Computed values

AM05 predicts that tetragonal In2Nb3Ta3 [I4mm] has a theoretical band gap of 0.0 eV.

optB88-vdW predicts that monoclinic C12H12S4 [P2_1/c] (at a pressure of 3 GPa) has a theoretical band gap of 1.1 eV.

DFT (r2SCAN) gives hexagonal RuMoTi2N4 [P-6m2] a lattice constant a of 2.884 Å, a lattice constant c of 10.98 Å, a density of 7.322 g/cm³ and a mean distance to the nearest neighbour of 2.090 Å.

DFT (PBEsol) predicts that trigonal Sc6AsN5 [P31m] (ε_biax = -0.5% in the (0001) plane) has a theoretical smallest direct gap of 1.734 eV.

BEEF-vdW predicts that hexagonal InCo2Y [P6_3/mmc] has an energy of formation of -0.1 eV per atom.

DFT (PBEsol) gives NiTi [P-3] (+2% biaxial strain in the (0001) plane) a density of states within about 0.4 eV of the Fermi level of 1.243 states/eV per atom, an energy relative to the unstrained cell of 5.382 meV/atom and a mean in-plane stress, positive in tension of 3.400 GPa.

DFT (r2SCAN) gives Al3Ga3S6TeSe2 [Cm] (+2% biaxial strain in the (001) plane) a volume of 24 Å³ per atom.

DFT (r2SCAN) gives BeCu2GeS4 [Fmm2] an onset of strong absorption (10 per μm) of 2.135 eV, a reflectance at 589 nm of 25.93 %, a refractive index at 589 nm of 3.002, an extinction coefficient at 589 nm of 0.442, a refractive index at 193 nm of 2.353 and an extinction coefficient at 193 nm of 1.613.

N12 gives La2C2P4ClF [Pm] an energy of formation of -0.8 eV per atom.

BLYP gives anatase titanium dioxide [I4_1/amd] (shear strain of +3.38% between the [001] and [100] directions) a mean electron mass of 0.62 electron masses. In the lab, unstrained TiO2 (anatase, I41/amd) shows an electron mass of 1 m_e (single crystal).

DFT (r2SCAN) predicts that orthorhombic SnW3Nb2 [Cmmm] has a density of states within about 0.2 eV of the Fermi level of 0.556 states/eV per atom.

DFT (r2SCAN) gives orthorhombic Ta3VB4 [Pmm2] a density of 12.30 g/cm³, a mean distance to the nearest neighbour of 2.107 Å, a lattice constant a of 3.109 Å, a lattice constant b of 3.235 Å, a lattice constant c of 8.550 Å and a mean distance from the V site to its 7 nearest neighbours of 2.355 Å.

DFT (PBEsol) predicts that cubic PdTlF3 [Pm-3m] has a Poisson's ratio (Hill average) of 0.396, a longitudinal speed of sound in a polycrystal of 3.711 km/s, a transverse speed of sound in a polycrystal of 1.542 km/s and an elastic Debye temperature of 208.8 K.

PET-OMat-S (machine-learned potential) gives BaSrMgS2I2 [Cmcm] an energy of formation of -1.8 eV per atom.

HSE06+D3 predicts that orthorhombic Sb2Se3 [Pnma] has a theoretical band gap of 1.4 eV. In experiments on it, the band gap is 1.15 eV.

DFT (r2SCAN) gives cubic V2RbCsN4 [F-43m] ((001) plane strained biaxially by -3.6%, remaining dimensions unchanged) an energy relative to the unstrained cell of 39.90 meV/atom and a mean in-plane stress, positive in tension of -10.50 GPa.